- ordered Hg0.5Zn0.5S (space group Cm, No. 8), +0.8% biaxial strain in the (001) plane: HSE06@PBE calculated VBM–CBM gap 1.46 eV
- LaSiTi (space group I41md, No. 109): LDA mass per unit volume 5.275 g/cm^3, ⟨dNN⟩ 2.724 angstrom, length of lattice vector a 4.202 angstrom, unit-cell edge length c 15.32 angstrom, average nearest-neighbor distance at the 3-coordinate Ti site 2.491 angstrom
- Zn2InPO2 (space group I4/mmm): GGA-PBE mean density of states in a window of roughly ±0.2 eV centred on EF 0.170 states/eV per atom
- ordered Cd2MnSe1.5Te1.5 (space group Pm, No. 6), -1.2% biaxial strain in the (001) plane: GGA-PBE longest center-to-vertex distance in the Te coordination polyhedron 2.833 angstrom, strain along the (001) plane normal 1.036 %
- ordered Sn0.5Ge0.5O2 (space group P21/c, No. 14), -0.75% biaxial strain in the (100) plane: GGA-PBE atomic volume 11.0 Å^3/atom
- Nb2Pd3Se8 (space group Pbam, No. 55), at 6 GPa: HSE06@PBE (remark: doubtful: the step to a band edge, which was taken from another method's bands, may not hold here) calculated VBM–CBM gap 0.70 eV
- O4SiTi (space group P63mc, No. 186), +1% biaxial strain in the (0001) plane: MACE-MPA-0+D3(BJ) (machine-learned potential) E(ε) − E(0) 1.913 meV per atom, mean in-plane normal stress in the tension-positive convention 1.492 GPa
- CuFeOS (space group P3m1, No. 156): CHGNet 0.3.0 (machine-learned potential) (remark: not the ground state) lowest zone-centre optic mode frequency (negative when imaginary) 43.20 cm-1
- ordered Nb0.5Ta0.5Al3 (space group C2/m, No. 12): PET-OMat-S (machine-learned potential) atomic volume 16.0 Å^3/atom
- CaCdS3Zn (space group P3m1, No. 156), +2% biaxial strain in the (0001) plane: GGA-PBE atomic volume 26.3 Å^3/atom
- Ni3O4 (space group Fd-3m, No. 227): PET-OMat-S (machine-learned potential) (remark: not the ground state) atomic volume 10.3 Å^3/atom
- HfO6Pb2Sn (space group R3m, No. 160): GGA-PBE directional harmonic mean hole mass ⟨1/mh*⟩⁻¹ 1.810 m₀
- ordered GaTa0.5Nb0.5N2 (space group P-6m2, No. 187): GGA-PBE atomic volume 10.2 Å^3/atom
- O6PbSr2Zr (space group Amm2, No. 38), on the lattice of Sr2ZrTiO6: GGA-PBEsol calculated VBM–CBM gap 1.61 eV
- sinoite (N2OSi2), +1% biaxial strain in the (001) plane: revPBE+D3(BJ) directional harmonic mean hole mass ⟨1/mh*⟩⁻¹ 2.688 m₀, E(ε) − E(0) 1.768 meV per atom, mean in-plane normal stress in the tension-positive convention 2.538 GPa
- WMo3Te8 (space group Pmm2), +1.6% biaxial strain in the (010) plane, other dimensions held: rev-vdW-DF2 ⟨dNN⟩ 2.744 angstrom, shortest Mo–neighbor distance in the first coordination shell 2.743 angstrom, longest center-to-vertex distance in the Mo coordination polyhedron 2.746 angstrom